Simulation summary

Compound & Theory & Remark & Reaction energy (each species adsorbed separately) [eV] \\
\hline
dissociation step *CH$_2$OH → *CH$_2$ + *OH on the (10$\bar{1}$5) facet of Ru & optB88-vdW//rev-vdW-DF2 & not checked against measurements & -0.94 \\
*CHC + *O → *C2 + *OH on Mo(321) & RPBE//rev-vdW-DF2 & not checked against measurements & 0.42 \\
*CH$_3$CC + *O → *CH$_2$CC + *OH on W(110) & RPBE//rev-vdW-DF2 & not checked against measurements & 1.52 \\
reaction cyclo[C(CH2CH3)(Si)CHCHCHCH]* → (EtCp)* + Si* on Ni/Si-terminated NiSi(111) & r2SCAN+rVV10//rev-vdW-DF2 & not checked against measurements & -0.91 \\